Calculated properties

Q: What does DD-r2SCAN give for the point defect Pt_Sn in rutile tin(IV) oxide (P42/mnm, No. 136) (ground-state configuration in each charge state) (remark: not checked against measurements)?
A: The E(+1/0) - E_VBM is 1.27 eV, the dε(+1/0)/dP, referenced to the VBM is 7 meV/GPa and the pressure coefficient of EC − ε(+1/0) is 47 meV/GPa.

Task: estimate the r2SCAN+rVV10 result for the reaction CBr4(g) → CBr3* + Br* (dissociative adsorption; CBr3 goes to the Sb atom and Br to the In atom) at two bonded surface atoms (bare In and bare Sb) on clean (110)-oriented InSb surface (surface supercell of 1.80 nm²).
Answer: C–Sb distance for the bond formed in the reaction, in the product 2.25 Å and Br–In distance for the bond formed in the reaction, in the product 2.54 Å

Q: What does PBEsol ΔSCF on r2SCAN+rVV10 geometries give for a C atom (in C11H10Co2O5; bonded to O and Co, and to Ir of the surface; one of 2 alike) of the adsorbed product of the step CCTBA → CO* + C11H10Co2O5* (CCTBA dissociates at its Co-C bond) on bare Ir(111) (coverage 0.98 per nm²) (remark: not checked against measurements; the product may have lower forms)?
A: The core-level C 1s binding-energy shift (relative to C bonded to O and Co in gaseous CCTBA, a mean over 6 such atoms, after adding the adsorbate-free surface's work function) is -1.89 eV.

Q: What does r2SCAN meta-GGA give for the point defect Pt_Ge in diamond-cubic germanium (ground-state configuration in each charge state)?
A: The lowest principal value of the defect elastic dipole, q = +1, Fermi energy at the valence-band maximum (expansion positive) is -2.8 eV, the intermediate principal value of the elastic dipole tensor (positive = expansive) for charge state +1, Fermi level at the VBM is -2.1 eV and the P1 in the +1 charge state for EF = Ev (elastic dipole principal values ordered P1 ≥ P2 ≥ P3, positive for dilatation of the crystal) is 4.6 eV.

Task: estimate the r2SCAN meta-GGA result for Pd on Mg's site in MgO (Fm-3m) (neutral, 2 unpaired electrons).
Answer: Pd–O interatomic distance (6 closest O neighbours) 2.20 Å and stretching force constant between palladium and each of its 6 nearest oxygen atoms 5.7 eV/Å²

Q: What does HSE06 hybrid DFT give for a Si vacancy with added 2 H near the interface of Si2N2O on Si(001) (3.5 Å into the Si from interface 1) (remark: one site in one model; this method missed its lab check)?
A: The isotropic hyperfine coupling constant A_iso of the 29Si nucleus with the most spin density, charge state -1 is -409.9 MHz.

Q: What does TASK give for an N vacancy near the interface of Si3N4 on GaN(1-100) (6.3 Å into the GaN from interface 2, at a site bonded to 4 Ga) (remark: one site in one model; shallow levels aren't counted)?
A: The equilibrium charge state with EF = E_VBM of GaN is 1 e and the q(EF = E_CBM), GaN is -1 e.

Task: estimate the LAK on r2SCAN geometries result for an O atom (bonded to 4 Zn; 2.85 Å from the defect) at two interstitial H from a split H2 (charge 0; as one H on metal and a hydroxyl; the metals nearest to either H are Zn at 1.6 Å, Zn at 2.4 Å, Zn at 2.4 Å, Zn at 2.5 Å and In at 2.6 Å) in amorphous ternary oxide containing indium and zinc in a mole ratio of 1 to 2 (remark: such values missed their lab check; a learned potential made the glass).
Answer: ¹⁷O quadrupolar coupling constant C_Q -2.50 MHz

Task: estimate the RPBE result for hafnium(IV) oxide (Pca21, No. 29) (polar orthorhombic phase (b < c < a), resolved shear on (001) in [010], other stresses zero) (remark: not checked against measurements).
Answer: engineering shear strain γm corresponding to the stress maximum 10.1 %

Task: estimate the r2SCAN+rVV10 result for the band of the Si-O stretch of O bonded to Hf and Si (mixed with the Hf-O stretch of O bonded to Hf and Si; one mode per cell) at the reacting site before the step O-Hf(NEtMe)(OH)2* + H2O → O-Hf(OH)3* + HNEtMe (earlier: Hf(NEtMe)4 binds at O-H and loses NEtMe as HNEtMe, then H2O replaces the grafted group's NEtMe with OH, releasing HNEtMe (twice)) on OH-terminated α-cristobalite SiO2(101) with 4.9 single Si-OH groups per nm² (simulation cell of 1.6 nm²).
Answer: average bond length for the stretching mode 1.602 Å, longitudinal Cartesian force constant between the bonded atoms 27.5 eV/Å² and portion of the band attributable to the stated motion 58 %

Task: estimate the RPBE on r2SCAN geometries result for Cu on Al's site in ScAl (Pm-3m) (remark: not checked against measurements).
Answer: solution energy of Cu relative to bulk Cu and bulk Al 0.26 eV

Q: What does r2SCAN+rVV10 on rescaled r2SCAN geometries give for phosphorus hopping between interstitial positions in TiAlN2 (I41/amd, No. 141) (host N pushed off its site and replaced by P in the relaxed initial state) (remark: not checked against measurements; the small cell strains the interstitial, raising its energy; the small cell strains the saddle, raising its energy)?
A: The migration energy for three-dimensional diffusion excluding zero-point energy is 2.35 eV and the ZPE-corrected 3D migration barrier (ZPE from r2SCAN) is 2.34 eV.

Task: estimate the r2SCAN+rVV10 result for a single Co adatom on Al(111) with 0.25 ML Ti substituted into the top layer (remark: functionals disagree on its spin; the added element's arrangement is assumed).
Answer: nearest-neighbor Al distance at the saddle point of the minimum-barrier hop 2.33 Å, transition-state height above the clean surface's topmost atom, for the lowest-barrier hop 1.57 Å and magnitude of the adatom's Hirshfeld spin moment at the transition state of the lowest-barrier hop 1.87 μ_B

Q: What does CCSD(T)//ωB97X-D3(BJ) give for the vapor-phase ligand metathesis of GaH2F with SiH4 giving GaH3 and SiH3F (remark: not checked against measurements)?
A: The molar reaction enthalpy ΔrH at T = 298 K is -24.7 kJ/mol.

Task: estimate the r2SCAN meta-GGA result for the (Ge_La–H_i) defect complex in A-type lanthanum sesquioxide (charge +2, C1 symmetry, local vibrational mode: the 2nd highest of 3 found about its light atoms, a bend or wag of H across its bond to O).
Answer: harm. freq. 840 cm⁻¹ and harmonic frequency with the defect's H replaced by D 606 cm⁻¹

Q: What does r2SCAN meta-GGA give for a Ga atom (bonded to 4 O at 1.82 to 1.89 Å) (the lower in coupling of 2 such) in a-In–Ga–Zn–O with cation ratio In:Ga:Zn = 4:1:1 (undefected host, quenched structure no. 7) (remark: such values missed their lab check; a learned potential made the glass)?
A: The quadrupole interaction constant C_Q of the ⁷¹Ga nucleus is 11.8 MHz and the ηQ is 0.65.